## orthorhombic SnSi₅ (Imm2)
DFT-PBEsol results
formation energy: 0.07 eV/atom

## monoclinic Na₂Li₂Zn₂SeS₃ (Cm)
DFT-PBEsol results
formation energy: -1.05 eV/atom

## orthorhombic TiMo₂NbC₄ (Pmm2)
MACE-MPA-0 (machine-learned potential) results
formation energy: -0.36 eV/atom

## rhombohedral BeMg₃S₂Se₂ (R3m)
SG4 results
remark: doubtful: it includes the strain energy of another functional's geometry
formation energy: -1.08 eV/atom

## tetragonal CaSr₃S₄ (P4/mmm)
DFT-PBEsol results
formation energy: -2.19 eV/atom

## rhombohedral Pb₂SnCl₆ (R3̄m)
DFT-r2SCAN results
remark: doubtful: it includes the strain energy of another functional's geometry
formation energy: -1.24 eV/atom

## tetragonal CaAg₂S₄ (I4₁/a)
WC results
formation energy: -0.57 eV/atom

## trigonal LaAu₂AgGa₂ (P3̄m1)
TM results
remark: doubtful: it includes the strain energy of another functional's geometry
formation energy: -0.51 eV/atom

## tetragonal MgTl₂SiS₄ (I4̄2m)
DFT-r2SCAN results
formation energy: -0.93 eV/atom

## trigonal InGaSb₂ (P3m1)
DFT (LDA) results
formation energy: -0.11 eV/atom

## V3Ru (Immm)
DFT-r2SCAN results
formation energy: -0.34 eV/atom

## cubic TaAlW₂ (Fm3̄m)
RPA@r2SCAN results
formation energy: 0.13 eV/atom

## orthorhombic BaYAgS₂Te (Cmcm)
DFT-PBEsol results
formation energy: -1.51 eV/atom

## orthorhombic YRhNi (Imma)
DFT-r2SCAN results
formation energy: -0.61 eV/atom

## GaInNAs (Pmn21)
DFT-HSE06 results
formation energy: -0.17 eV/atom

## tetragonal La₂O₂ClI (P4mm)
DFT-r2SCAN results
formation energy: -3.35 eV/atom